Crystal; Case; Method; Al-O bond length of the newly formed bond in the product [Å]
α-phase Al₂O₃(0001) surface after hydroxylation, with an areal density of bridging OH of 15.3 nm⁻²; "reaction O-AlMe(OiPr)* + OH → O-Al(OH)(OiPr)* + Me (ligand's substitution by a radical; following O-H* + AlMe2(OiPr) → O-AlMe(OiPr)* + CH4; the grafted Al is bonded to one O and one OH of the surface), 1.37 nm² cell"; r2SCAN+rVV10; 1.74